Simulation summary

dried a-SiO2 substrate with strained Si exposed at the surface and free OH at 1.4 groups/nm², reaction Ge2H6 → GeH2(GeH3)* + H* (opening one of the surface's Si-O bonds), supercell area 1.45 nm², p_gas = 10 Pa / transition-state theory on r2SCAN+rVV10 (remark: this method missed its lab check on sticking probabilities; one patch of a glass that a learned potential made; the product can fall back, so it assumes a further step that takes 1 s; the slab has a lower form) / log10 of the net rate per site in s⁻¹ at 150 °C, ignoring competing reactions -2.9 / log10 of the net rate per site in s⁻¹ at 250 °C, ignoring competing reactions -3.9 / log10 of the net rate per site in s⁻¹ at 350 °C, ignoring competing reactions -5.3 / log10 of the net rate per site in s⁻¹ at 450 °C, ignoring competing reactions -6.3